- CaLaPdSi2 [C2/m, No. 12]: DFT (r2SCAN) colour CIELAB (L*) 71, colour CIELAB (a*) 2, colour CIELAB (b*) 1, colour CIELAB (C*) 2
- BaLaON [Pmc21]: hybrid DFT (HSE06) calculated band gap 1.8 eV
- Hf3MoFe8 [R3m]: DFT (r2SCAN) resistivity times mean free path along worst axis 18.9 ×10⁻¹⁶ Ω m², spin polarisation of current -22 %
- RuPd3As2 [Ibam]: DFT (r2SCAN) shear modulus 28.5 GPa, Young's modulus 80.3 GPa, Poisson ratio 0.41, density 9.93 g/cm³, hydrostatic bulk modulus 145 GPa, universal anisotropy index 5.0
- Tb5NiPb3 [P63/mcm, No. 193]: DFT (r2SCAN) mean Bader charge (Tb) 1.39 e, mean Bader charge (Ni) -1.50 e, mean Bader charge (Pb) -1.82 e
- GdTiGe [I4/mmm, No. 139]: DFT (r2SCAN) mean interband ε2 from 800 to 2500 nm 19
- Sr3LaCu2O8 [Amm2]: DFT (r2SCAN) states at the Fermi level per eV per atom of its element (Sr 4d) 0.012, states at the Fermi level per eV per atom of its element (La 5d) 0.018, states at the Fermi level per eV per atom of its element (La 4f) 0.007, states at the Fermi level per eV per atom of its element (Cu 3d) 0.40, states at the Fermi level per eV per atom of its element (O 2p) 0.18
- MgPtTeO6 [P-31c, No. 163]: DFT (r2SCAN) elastic constant (C11) 316 GPa, elastic constant (C12) 120 GPa, elastic constant (C13) 73.7 GPa, elastic constant (C33) 147 GPa, elastic constant (C44) 62.1 GPa, elastic constant (C15) -15.9 GPa
- Co(H2PO4)2·2H2O [P21/c, No. 14]: r2SCAN+U+rVV10 field gradient Vzz (Co) -10.4 ×10²¹ V/m², field gradient's asymmetry (Co) 0.49, quadrupole coupling size (Co) 105 MHz, highest NQR line (Co) 22.0 MHz, field gradient Vzz (P) 3.16 ×10²¹ V/m², field gradient's asymmetry (P) 0.96
- Ca4Cu3Ge [Pmm2, No. 25]: DFT (r2SCAN) (remark: metallic, and in good metals electrons carry most of the heat) bulk over shear modulus 1.88, longitudinal sound speed 4.45 km/s, transverse sound speed 2.48 km/s, mean sound speed 2.76 km/s, Debye temperature 285 K, minimum lattice thermal conductivity 0.63 W/(m K)
- RuPd2Pt8 [C2/m, No. 12]: DFT (r2SCAN) sizes of spin moments (with spin-orbit coupling, Ru) 1.57 μB, sizes of spin moments (with spin-orbit coupling, Pd) 0.19 μB, sizes of spin moments (with spin-orbit coupling, Pt) 0.24 μB, net spin moment (with spin-orbit coupling) 3.81 μB per formula unit
- FeIr3 [P4/mmm, No. 123]: DFT (r2SCAN) volume 14 Å³/atom
- Sc3CoRh2 [P-3m1, No. 164]: DFT (r2SCAN) net magnetic moment 0.0 μB/atom
- C7H5FN3S4 [P-421m, No. 113]: r2SCAN+rVV10 calculated band gap 0.4 eV
- ScZrCoRu [F-43m, No. 216]: DFT (r2SCAN) electrons per atom (filled shells, Ru 4d) 7.5, band centre from the Fermi level (filled shells, Ru 4d) -2.38 eV
- Sn3F8 [P21/c, No. 14]: DFT (r2SCAN) r2SCAN gap without the coupling 3.79 eV